Computed values

r²SCAN predicts that As1 Li2 S4 Tl1 (I4̄2m) has a formation energy of -0.78 eV/atom.

r2SCAN+D3(BJ)-ATM gives Hf replacing Ti (HfTi) in Rh1 Ti1 Zn1 (P3̄m1) (substituted fraction x = 1/12) a density of states within about 0.4 eV of the Fermi level of 0.517 states/eV per atom.

HSE12s predicts that the (110) surface of BaCaZn (P4/nmm) (10.9 Å film) (remark: doubtful: it includes the strain energy of another functional's geometry) has a surface energy of 0.41 J/m2.

MS0 predicts that Au replacing Pd (AuPd) in Ba1 Ga2 La1 Pd2 (P3̄m1) (substituted fraction x = 1/8) has a density of states within about 0.4 eV of the Fermi level of 0.772 states/eV per atom.

CAM-B3LYP predicts that a neutral Si-on-Sn antisite defect (SiSn) (site 1 of 7) in Ge8 Si1 Sn7 (P1) (periodic cell with 32 atoms) has a calculated widest gap near the Fermi level of 1.466 eV and a calculated gap between filled and empty levels of 1.466 eV.

GGA-PBEsol gives the (001) surface of Ta8Nb3 (C2/m) (10.9 Å film) a calculated band gap of 0.00 eV.

GGA-PBEsol predicts that Rb2TlFeO4 (I-4) (remark: not the ground state) has a formation energy of -1.22 eV/atom.

HSE predicts that a neutral Mg-on-Ag antisite defect (MgAg) (8-fold site) in Ag3 Au2 Mg4 (P3̄m1) (periodic cell with 36 atoms) has a density of states within about 0.4 eV of the Fermi level of 0.234 states/eV per atom.

vdW-DF2 predicts that Lu3 Ni2 Ru4 Y3 (I4/mmm) (remark: doubtful: it includes the strain energy of another functional's geometry) has a formation energy of -0.50 eV/atom.

GGA-PBEsol gives the (100) surface of Rb2AgAuH6 (I4/mmm) (8.7 Å film) a surface energy of 0.19 J/m2.

GGA-PBEsol gives Sc substituting for Hf in Hf2Pt9Zn (P4/mmm) (1 in 8) a substitution energy of 0.21 eV.

SCAN predicts that a neutral Al vacancy (VAl) (site 5 of 5) in Al5 In1 Sb6 (Pm) (periodic cell with 24 atoms) has a calculated widest gap near the Fermi level of 0.875 eV and a calculated gap between filled and empty levels of 0.000 eV.